Calculated properties

BEEF-vdW gives neutral interstitial hydrogen in SrMg2Pd (Cmcm, No. 63) (calculated in a cell of 32 atoms) a near-Fermi-level density of states (DOS, window half-width ≈ 0.4 eV) of 0.528 states/eV per atom. WC predicts that a neutral niobium-on-nickel antisite (site 3 of 3) in NbNi7 (P-6m2, No. 187) (calculated in a cell of 24 atoms) (remark: doubtful: the average over energy may be far from the value at the Fermi level itself, and can even change the other way) has a near-Fermi-level density of states (DOS, window half-width ≈ 0.4 eV) of 1.077 states/eV per atom. HISS predicts that a neutral aluminum-on-lanthanum antisite in La2Rh4AlGe3 (P-4m2, No. 115) (calculated in a cell of 40 atoms) has a near-Fermi-level density of states (DOS, window half-width ≈ 0.4 eV) of 0.400 states/eV per atom. DFT-PBEsol gives an arsenic substitutional on germanium in BaRh3Ge2 (P6/mmm, No. 191) (on 1 of 12 sublattice sites) a near-Fermi-level density of states (DOS, window half-width ≈ 0.4 eV) of 0.351 states/eV per atom.